| formula | symmetry | functional | remark | ΔHf [eV per atom] |
|---|---|---|---|---|
| Ga3InN3As | P3m1 | SCAN+rVV10 | doubtful: the cell isn't fully relaxed | -0.2 |
| ordered AlP0.8Sb0.2 | R3m | WC | doubtful: it includes the strain energy of another functional's geometry | -0.5 |